With PET-OMat-S (machine-learned potential), we obtain for rhombohedral ZrTiV<sub>3</sub>Co in #160 (remark: without LO-TO splitting) an ω<sub>max</sub>(Γ) of 332 1/cm.
Calculations on tetragonal Zr<sub>3</sub>Pd<sub>5</sub> in #123 (keeping the Ti<sub>3</sub>Pd<sub>5</sub> lattice) with r2SCAN yield a C33 of 396.5 GPa, a C44 of 82.84 GPa and a Voigt-Reuss-Hill Poisson ratio ν<sub>VRH</sub> of 0.398.